DFT results

ωB97M-V//r2SCAN+rVV10 gives the reaction Hf* + 4 F* + 4 HCl(g) → Hf vacancy + HfCl4(g) + 4 HF(g) at a top Hf atom (originally bonded to 6 F) on (100) facet of HfF4 (1.52 nm² cell) (remark: r2SCAN+rVV10 missed its lab check on which materials etch) an overall reaction energy, normalized per atom removed of 4.44 eV.